Computed values

K2LiCuF6 (Fm-3m) | HSE06 | formation energy from the elements: -2.47 eV atom⁻¹
elpasolite Cs2AgInCl6 | rev-vdW-DF2 | calculated electronic band gap: 0.87 eV
TaNbSe2Cl2 (Pmn21) | optB86b-vdW | crystallographic density Dx: 6.65 g/cm³
BaSbO3 (Fm-3m) | r²SCAN | electron band mass: 0.29 m_0